Q: What does ωB97X-D3(BJ) give for gaseous Cu(acac)(NH3)⁺ (doublet, cation of: (acetylacetonato)(ammine)copper)?
A: The Hirshfeld charge on Cu is 0.72 e, the acac ligand charge (Hirshfeld) is -0.03 e, the Hirshfeld charge on the NH3 ligand is 0.30 e, the Hirshfeld Nα − Nβ for the Cu atom is 0.64, the Hirshfeld spin population on the acetylacetonato ligand is 0.33 and the Hirshfeld spin population on coordinated ammonia is 0.03.

Q: What does ωB97X-D3(BJ) give for gaseous CuF(vtms) (name: fluoro(vinyltrimethylsilane)copper)?
A: The Hirshfeld charge on Cu is 0.41 e, the Hirshfeld charge on F is -0.48 e and the Hirshfeld charge on the vinyltrimethylsilane ligand is 0.07 e.

Task: estimate the ωB97X-D3(BJ) result for gaseous CuCl(vtms)⁺ (doublet, rearranged, cation of: chloro(vinyltrimethylsilane)copper).
Answer: Hirshfeld charge on Cu 0.61 e, Hirshfeld charge on Cl -0.19 e, Hirshfeld Nα − Nβ for the Cu atom 0.47 and Hirshfeld Nα − Nβ for the Cl atom 0.33

Task: estimate the ωB97X-D3(BJ) result for gaseous Cu(acac)(CNMe) (name: (acetylacetonato)(methyl isocyanide)copper).
Answer: Hirshfeld charge on Cu 0.36 e, acac ligand charge (Hirshfeld) -0.47 e and Hirshfeld charge on the methyl isocyanide ligand 0.11 e

Task: estimate the ωB97X-D3(BJ) result for gaseous CuCp⁻ (doublet, anion of: (cyclopentadienyl)copper) (remark: a structure keeps a stray imaginary mode).
Answer: Hirshfeld charge on Cu -0.21 e, total Hirshfeld charge of the cyclopentadienyl group -0.79 e, Hirshfeld Nα − Nβ for the Cu atom 0.87 and cyclopentadienyl ligand spin population from Hirshfeld analysis 0.13

Q: What does ωB97X-D3(BJ) give for gaseous CuCl(PH3) (name: chloro(phosphine)copper)?
A: The Hirshfeld charge on Cu is 0.26 e, the Hirshfeld charge on Cl is -0.46 e and the Hirshfeld charge of the phosphine ligand is 0.20 e.

Q: What does ωB97X-D3(BJ) give for gaseous CuMe2⁺ (singlet, rearranged, cation of: dimethylcopper)?
A: The Hirshfeld charge on Cu is 0.75 e.

Q: What does ωB97X-D3(BJ) give for gaseous Cu(NEt2) (name: (diethylamido)copper)?
A: The Hirshfeld charge on Cu is 0.36 e and the Hirshfeld charge on the NEt2 ligand is -0.36 e.

Q: What does ωB97X-D3(BJ) give for gaseous CuH(vtms) (name: hydrido(vinyltrimethylsilane)copper)?
A: The Hirshfeld charge on Cu is 0.21 e, the Hirshfeld charge of the lone H atom attached to the central Cu atom is -0.28 e and the Hirshfeld charge on the vinyltrimethylsilane ligand is 0.07 e.

Task: estimate the ωB97X-D3(BJ) result for gaseous Cu(NHMe)⁺ (doublet, cation of: (methylamido)copper).
Answer: Hirshfeld charge on Cu 0.70 e, Hirshfeld charge on the methylamido ligand 0.30 e, Hirshfeld Nα − Nβ for the Cu atom 0.08 and Hirshfeld spin population on the methylamido ligand 0.92

Q: What does ωB97X-D3(BJ) give for gaseous Cu(dmap)⁻ (doublet, anion of: (1-dimethylamino-2-propoxo)copper)?
A: The Hirshfeld charge on Cu is -0.31 e, the Hirshfeld charge on the 1-dimethylamino-2-propoxo ligand is -0.69 e, the Hirshfeld Nα − Nβ for the Cu atom is 0.86 and the Hirshfeld spin population on the 1-dimethylamino-2-propoxo ligand is 0.14.

Task: estimate the ωB97X-D3(BJ) result for gaseous Cu(OH) (name: hydroxocopper).
Answer: Hirshfeld charge on Cu 0.40 e and net Hirshfeld charge of the hydroxide ligand -0.40 e

Task: estimate the ωB97X-D3(BJ) result for gaseous CuCl(OH2)⁻ (doublet, in loosely held pieces, anion of: aquachlorocopper).
Answer: Hirshfeld charge on Cu -0.34 e, Hirshfeld charge on Cl -0.53 e, Hirshfeld Nα − Nβ for the Cu atom 0.90 and Hirshfeld Nα − Nβ for the Cl atom 0.07

Task: estimate the ωB97X-D3(BJ) result for gaseous CuH(acac) (name: (acetylacetonato)hydridocopper).
Answer: Hirshfeld charge on Cu 0.52 e, Hirshfeld charge of the lone H atom attached to the central Cu atom -0.20 e, acac ligand charge (Hirshfeld) -0.32 e, Hirshfeld Nα − Nβ for the Cu atom 0.73, Hirshfeld spin on the terminal H bound directly to the central Cu 0.13 and Hirshfeld spin population on the acetylacetonato ligand 0.14